Simulation summary

| crystal | space group | case | method | energy of formation [eV] |
|---|---|---|---|---|
| monoclinic Ti5NbN6 | C2/m, monoclinic | neutral C_i defect, relative to the pure elements, supercell of 36 atoms | MACE-MPA-0 (machine-learned potential) | 4.52 |